When the reaction O-H* + ZrCp(NMe2)3 → O-Zr(C5H5)(NMe2)2* + HNMe2 (ZrCp(NMe2)3 = (cyclopentadienyl)tris(dimethylamido)zirconium) at a full inhibitor layer of butanethiol (bound by BuSH + OH* → C4H9S* + H2O; 3.3 per nm²) on amorphous HfO2 with 6.7×10¹⁴ OH/cm² (10 Pa gas pressure, 1.19 nm² cell) is calculated with transition-state theory on rev-vdW-DF2//r2SCAN+rVV10 (remark: not checked against measurements; a surface atom is drawn up, over an unknown barrier; from a constrained structure, not a true saddle; one patch of a glass that a learned potential made; with estimated vibrations), the lg(k/s⁻¹) for the reaction starting from the adsorbed state, 250 °C is -6.0.